{"compound": "rhombohedral InLaTe2", "space_group": "R3m", "method": "MACE-MPA-0 (machine-learned potential)", "lowest optical phonon frequency at Γ (imaginary shown as negative) [1/cm]": 37.28}
{"compound": "rhombohedral Zr3TaC2N2", "space_group": "R-3m", "system": "-1.5% (0001) biaxial strain", "method": "r2SCAN", "relative change in the (0001) interplanar spacing [%]": 1.051}
{"compound": "monoclinic LuSbI6", "space_group": "C2", "method": "LDA (VWN)", "computed band gap [eV]": 2.33}
{"compound": "WAu3", "space_group": "P4/nmm", "method": "r2SCAN", "E_form [eV per atom]": 0.21}
{"compound": "cubic CaYIr4", "space_group": "F-43m", "method": "HSE06", "cell volume per atom [Å^3/atom]": 17.7}
{"compound": "tetragonal HfAl2Si", "space_group": "I4/mmm", "method": "HISS+SOC", "cell volume per atom [Å^3/atom]": 16.1}
{"compound": "rhombohedral CdTlAs3O6", "space_group": "R3", "method": "r2SCAN", "cell volume per atom [Å^3/atom]": 19.7}
{"compound": "tetragonal Au3AgZn2", "space_group": "P4/mmm", "system": "lattice parameters set to Au3AgCu2 values", "method": "PBEsol", "lowest optical phonon frequency at Γ (imaginary shown as negative) [1/cm]": 51.25}
{"compound": "monoclinic Mg5CdS6", "space_group": "Cm", "method": "HSE06", "Cd–neighbour distance averaged over the 4 closest atoms [Å]": 2.542, "Mg–neighbour distance averaged over the 4 closest atoms [Å]": 2.453}
{"compound": "triclinic AuSeH", "space_group": "P-1", "method": "SCAN+rVV10", "E_form [eV per atom]": -0.07}
{"compound": "tetragonal beryllium hydride", "space_group": "I-42d", "system": "under uniaxial strain of -3.6% in the [100] direction, other dimensions fixed", "method": "r2SCAN", "computed band gap [eV]": 4.99}
{"compound": "Ge2MgSe2Te", "space_group": "Immm", "method": "PBEsol", "E_form [eV per atom]": -0.46}